{"formula": "Pt1 S4 Ti1", "sg": "P-3m1", "xc": "rev-vdW-DF2", "energy of formation [eV/atom]": -0.96}
{"formula": "As3 Fe2 Ti2 Zr2", "sg": "P1", "xc": "DFT (r2SCAN)", "energy of formation [eV/atom]": -0.69}